Crystal; Space group; Functional; Result
Y10PN; #10; PET-MAD-S 1.6 (machine-learned potential); "G_Hill 22.67 GPa; Hill Young's modulus EH 58.12 GPa; ω_max(Γ) of the simulation cell 368.9 cm^-1; mixing enthalpy with respect to R-3m Y5N and R-3m Y5P 25.66 meV per atom; νH 0.282; polycrystalline longitudinal sound velocity 4.128 km/s"
IrRhZnAl; #216; PET-MAD-S 1.6 (machine-learned potential); "G_Hill 109.5 GPa; Hill Young's modulus EH 277.5 GPa; elastic modulus C11 325.8 GPa; elastic modulus C12 134.7 GPa; elastic modulus C44 120.0 GPa; νH 0.267"
Sr4MgTe5; #166; PET-OMAD-S (machine-learned potential); "G_Hill 20.72 GPa; Hill Young's modulus EH 52.31 GPa; elastic modulus C11 60.76 GPa; elastic modulus C12 22.63 GPa; elastic modulus C13 26.08 GPa; elastic modulus C33 58.76 GPa"
Hf4AgGaN2; #187; PET-MAD-S 1.6 (machine-learned potential); "G_Hill 68.08 GPa; Hill Young's modulus EH 176.8 GPa; elastic modulus C11 263.2 GPa; elastic modulus C12 80.64 GPa; elastic modulus C13 99.20 GPa; elastic modulus C33 233.7 GPa"
ordered In0.5Al0.5Se; #15; SG4; "G_Hill 18.71 GPa; Hill Young's modulus EH 46.86 GPa; νH 0.252; polycrystalline longitudinal sound velocity 3.308 km/s; polycrystalline transverse sound velocity 1.904 km/s; Debye temperature from elastic wave velocities 217.9 K"
RbZnAs; P63/mmc; GAM; "G_Hill 18.34 GPa; Hill Young's modulus EH 44.29 GPa; elastic modulus C11 70.59 GPa; elastic modulus C12 16.94 GPa; elastic modulus C13 6.16 GPa; elastic modulus C33 39.55 GPa"
Cs5AgO2Te; #123; PET-OMat-S (machine-learned potential); "G_Hill 6.48 GPa; Hill Young's modulus EH 17.18 GPa; elastic modulus C11 28.03 GPa; elastic modulus C12 7.56 GPa; elastic modulus C13 11.48 GPa; elastic modulus C33 31.19 GPa"
Co2Ni3Ag; #123; EAM (force field); "G_Hill 49.64 GPa; Hill Young's modulus EH 133.1 GPa; elastic modulus C11 219.2 GPa; elastic modulus C12 69.72 GPa; elastic modulus C13 124.2 GPa; elastic modulus C33 175.2 GPa"
Mg2ZrO4; #74; DFT-PBEsol; "G_Hill 69.12 GPa; Hill Young's modulus EH 178.1 GPa; νH 0.288; polycrystalline longitudinal sound velocity 7.529 km/s; polycrystalline transverse sound velocity 4.107 km/s"
Ta2Nb5; #139; PET-OMAD-S (machine-learned potential); "G_Hill 21.90 GPa; Hill Young's modulus EH 62.74 GPa; elastic modulus C11 195.2 GPa; elastic modulus C12 134.2 GPa; elastic modulus C13 135.0 GPa; elastic modulus C33 197.4 GPa"
CsRbLi2Zn2O4; #21; SevenNet-l3i5+D3(BJ) (machine-learned potential); "G_Hill 26.48 GPa; Hill Young's modulus EH 68.26 GPa; ω_max(Γ) of the simulation cell 544.4 cm^-1; νH 0.289; polycrystalline longitudinal sound velocity 4.294 km/s; polycrystalline transverse sound velocity 2.340 km/s"
CaSn2Sb; #123; PET-OMat-S (machine-learned potential); "G_Hill 10.83 GPa; Hill Young's modulus EH 29.99 GPa; elastic modulus C11 53.99 GPa; elastic modulus C12 39.32 GPa; elastic modulus C13 38.03 GPa; elastic modulus C33 51.94 GPa"
CaCdSe2; #166; DFT-PBEsol; "G_Hill 27.71 GPa; Hill Young's modulus EH 72.11 GPa; elastic modulus C11 99.98 GPa; elastic modulus C12 42.07 GPa; elastic modulus C13 42.35 GPa"
LiYPtPb; #216; PET-OMat-S+D3(BJ) (machine-learned potential); "G_Hill 47.85 GPa; Hill Young's modulus EH 122.3 GPa; elastic modulus C11 130.8 GPa; elastic modulus C12 72.29 GPa; elastic modulus C44 66.53 GPa; νH 0.278"
Sr2Co6Al3Ga; #187; SevenNet-0 (machine-learned potential); "G_Hill 53.53 GPa; Hill Young's modulus EH 138.6 GPa; ω_max(Γ) of the simulation cell 394.7 cm^-1; mixing enthalpy with respect to P6/mmm SrCo3Ga2 and P6/mmm SrCo3Al2 -2.034 meV per atom; νH 0.294; polycrystalline longitudinal sound velocity 5.595 km/s"
Ga2AlAsSb2; #156; PET-MAD-S 1.6 (machine-learned potential); "G_Hill 31.49 GPa; Hill Young's modulus EH 79.04 GPa; elastic modulus C11 98.65 GPa; elastic modulus C12 32.40 GPa; elastic modulus C13 27.81 GPa; elastic modulus C33 111.3 GPa"
LiGaC; #216; PET-OMat-S+D3(BJ) (machine-learned potential); "G_Hill 126.9 GPa; Hill Young's modulus EH 280.6 GPa; elastic modulus C11 331.4 GPa; elastic modulus C12 12.20 GPa; elastic modulus C44 108.8 GPa; νH 0.106"
LaPt4Pd; #187; PET-MAD-S 1.6 (machine-learned potential); "G_Hill 66.26 GPa; Hill Young's modulus EH 175.4 GPa; elastic modulus C11 249.7 GPa; elastic modulus C12 113.5 GPa; elastic modulus C13 117.3 GPa; elastic modulus C33 297.1 GPa"
LiSr2AgSb2; #187; MACE-MPA-0 (machine-learned potential); "G_Hill 26.81 GPa; Hill Young's modulus EH 65.04 GPa; elastic modulus C11 84.00 GPa; elastic modulus C12 22.96 GPa; elastic modulus C13 22.14 GPa; elastic modulus C33 48.62 GPa"
ordered LuTe0.5S0.5; #160; DFT-PBEsol; "G_Hill 54.03 GPa; Hill Young's modulus EH 134.9 GPa; elastic modulus C11 144.2 GPa; elastic modulus C12 47.75 GPa; elastic modulus C13 68.18 GPa; elastic modulus C33 153.6 GPa"
CaRh3SnGe; P-6m2; DFT-r2SCAN; "G_Hill 63.99 GPa; Hill Young's modulus EH 165.8 GPa; elastic modulus C11 188.5 GPa; elastic modulus C12 73.84 GPa; elastic modulus C13 114.4 GPa; elastic modulus C33 284.9 GPa"
PdNiSi2; Cm; MACE-MPA-0 (machine-learned potential); "G_Hill 37.46 GPa; Hill Young's modulus EH 103.5 GPa; νH 0.382; polycrystalline longitudinal sound velocity 5.277 km/s; polycrystalline transverse sound velocity 2.307 km/s; Debye temperature from elastic wave velocities 329.4 K"
V3Cu2; #139; PET-MAD-S 1.6 (machine-learned potential); "G_Hill 57.70 GPa; Hill Young's modulus EH 154.9 GPa; elastic modulus C11 214.6 GPa; elastic modulus C12 159.1 GPa; elastic modulus C13 120.9 GPa; elastic modulus C33 247.5 GPa"
Ga5As4Bi; Imm2; DFT-PBEsol; "G_Hill 35.86 GPa; Hill Young's modulus EH 90.04 GPa; νH 0.255; polycrystalline longitudinal sound velocity 4.312 km/s; polycrystalline transverse sound velocity 2.472 km/s; Debye temperature from elastic wave velocities 282.4 K"
LaBiO2S; #11; DFT-PBEsol; "G_Hill 24.56 GPa; Hill Young's modulus EH 66.86 GPa; ω_max(Γ) of the simulation cell 442.2 cm^-1; νH 0.361; polycrystalline longitudinal sound velocity 4.030 km/s; polycrystalline transverse sound velocity 1.880 km/s"
Y3LuGaB3; Cm; MACE-MPA-0 (machine-learned potential); "G_Hill 34.93 GPa; Hill Young's modulus EH 87.19 GPa; ω_max(Γ) of the simulation cell 645.5 cm^-1; νH 0.248; polycrystalline longitudinal sound velocity 4.149 km/s; polycrystalline transverse sound velocity 2.401 km/s"
NiPt2Pd; #123; EAM (force field); "G_Hill 57.87 GPa; Hill Young's modulus EH 160.5 GPa; elastic modulus C11 337.4 GPa; elastic modulus C12 180.4 GPa; elastic modulus C13 212.5 GPa; elastic modulus C33 252.8 GPa"
AgTlSiSe4; #82; PET-MAD-S 1.6 (machine-learned potential); "G_Hill 16.30 GPa; Hill Young's modulus EH 41.77 GPa; elastic modulus C11 44.51 GPa; elastic modulus C12 25.55 GPa; elastic modulus C13 25.12 GPa; elastic modulus C33 45.46 GPa"
Ba3HfSn2O9; #164; PET-MAD-S 1.6 (machine-learned potential); "G_Hill 103.9 GPa; Hill Young's modulus EH 255.5 GPa; elastic modulus C11 293.7 GPa; elastic modulus C12 86.85 GPa; elastic modulus C13 91.33 GPa; elastic modulus C33 289.1 GPa"
HgZnSSe; #160; Stillinger-Weber (force field); "G_Hill 28.27 GPa; Hill Young's modulus EH 74.82 GPa; elastic modulus C11 110.9 GPa; elastic modulus C12 51.21 GPa; elastic modulus C13 48.57 GPa; elastic modulus C33 117.1 GPa"
Sc2SeS2; #6; PET-MAD-S 1.6+D3(BJ) (machine-learned potential); "G_Hill 29.88 GPa; Hill Young's modulus EH 74.65 GPa; ω_max(Γ) of the simulation cell 372.4 cm^-1; mixing enthalpy with respect to P21/m Sc2Se3 and P21/m Sc2S3 5.620 meV per atom; νH 0.249; polycrystalline longitudinal sound velocity 5.086 km/s"
CsTlBr2; #166; DFT-PBEsol; "G_Hill 6.43 GPa; Hill Young's modulus EH 17.06 GPa; elastic modulus C11 24.74 GPa; elastic modulus C12 10.15 GPa; elastic modulus C13 14.51 GPa"